First-principles data

r2SCAN predicts that a Zr atom occupying a Pt lattice site in Cu3Au-type TiPt<sub>3</sub> (3.7% Zr) has a unit-cell edge length a of 3.936 angstrom, an average of the 12 shortest interatomic distances from the doping site of 2.826 angstrom and a ΔV/V (per-atom volumes) of 1.183 %.
r2SCAN predicts that Zr<sub>6</sub>NiGe<sub>2</sub> [P-62m] has a unit-cell edge length a of 7.546 angstrom, a cell parameter along the c axis of 3.594 angstrom, a D<sub>calc</sub> of 7.038 g/cm^3, a nearest-neighbor distance averaged over all atoms of 2.767 angstrom and a mean bond length at the Zr site for 2-fold coordination of 2.755 angstrom.
r2SCAN gives PdAuIn<sub>2</sub> [P4/mmm] a unit-cell edge length a of 3.359 angstrom and a cell parameter along the c axis of 6.625 angstrom.
PBEsol gives Fe<sub>14</sub>CoGe [Cmmm] a unit-cell edge length a of 5.650 angstrom, a cell parameter along the b axis of 7.911 angstrom and a cell parameter along the c axis of 7.910 angstrom.
r2SCAN gives Ta<sub>2</sub>NbNi<sub>3</sub>Al<sub>6</sub> [Cm] a unit-cell edge length a of 10.16 angstrom, a cell parameter along the b axis of 2.870 angstrom and a cell parameter along the c axis of 12.69 angstrom.
PBEsol gives Ir<sub>3</sub>Cu<sub>2</sub> [R-3m] a unit-cell edge length a of 2.674 angstrom and a cell parameter along the c axis of 31.95 angstrom.
r2SCAN predicts that MgScIrPt [P4mm] has a unit-cell edge length a of 3.235 angstrom and a cell parameter along the c axis of 6.142 angstrom.
PBEsol predicts that a Cr atom occupying a Ni lattice site in delta-Al<sub>3</sub>Ni<sub>2</sub> [P-3m1] (1 in 12) has a unit-cell edge length a of 4.020 angstrom, a cell parameter along the c axis of 4.896 angstrom, an average of the 11 shortest interatomic distances from the doping site of 2.571 angstrom and a ΔV/V (per-atom volumes) of 1.630 %.
r2SCAN predicts that a B atom occupying an Al lattice site (next to 1 N) in In<sub>3</sub>Al<sub>2</sub>N<sub>4</sub>As [Cm] (1 in 6) has a unit-cell edge length a of 6.059 angstrom, a cell parameter along the b axis of 3.499 angstrom, a cell parameter along the c axis of 14.47 angstrom, an average distance from the dopant site to its nearest neighbor of 1.535 angstrom and a ΔV/V (per-atom volumes) of -2.927 %.
HSE06 gives a Sr atom occupying a K lattice site in K<sub>3</sub>B<sub>6</sub>O<sub>10</sub>Br [R3m] (1 in 6) a unit-cell edge length a of 10.16 angstrom, a cell parameter along the c axis of 8.803 angstrom, an average of the 6 shortest interatomic distances from the doping site of 2.709 angstrom and a ΔV/V (per-atom volumes) of -1.526 %.
r2SCAN gives Ni<sub>3</sub>AgSn<sub>2</sub>Sb [Cm] a unit-cell edge length a of 12.10 angstrom, a cell parameter along the b axis of 4.135 angstrom, a cell parameter along the c axis of 5.036 angstrom, a D<sub>calc</sub> of 8.846 g/cm^3, a nearest-neighbor distance averaged over all atoms of 2.538 angstrom and an interaxial angle β in the conventional cell of 106.5 degrees.
r2SCAN gives a Zn atom occupying a Mg lattice site (10-fold site) in Mg<sub>12</sub>Sc [I4/mmm] (8.33% Zn) a unit-cell edge length a of 10.03 angstrom, a cell parameter along the c axis of 5.710 angstrom, an average of the 10 shortest interatomic distances from the doping site of 2.908 angstrom and a ΔV/V (per-atom volumes) of -4.469 %.
r2SCAN+D3(BJ) gives Bi substituting for S (site 1 of 4) in AuAsS4 [P-1] (1 in 24) a unit-cell edge length a of 5.798 angstrom, a cell parameter along the b axis of 6.940 angstrom, a cell parameter along the c axis of 8.203 angstrom, an average of the 2 shortest interatomic distances from the doping site of 2.802 angstrom and a ΔV/V (per-atom volumes) of -1.054 %.
r2SCAN+D3(BJ) predicts that BiSb2Te3 [P-3m1] has a unit-cell edge length a of 4.341 angstrom and a cell parameter along the c axis of 24.37 angstrom.
r2SCAN predicts that ZrPdZn11 [P-1] has a unit-cell edge length a of 5.067 angstrom, a cell parameter along the b axis of 6.635 angstrom and a cell parameter along the c axis of 6.641 angstrom.
r2SCAN+rVV10 predicts that Bi<sub>3</sub>Te<sub>2</sub>Se [P-3m1] has a unit-cell edge length a of 4.345 angstrom and a cell parameter along the c axis of 24.44 angstrom.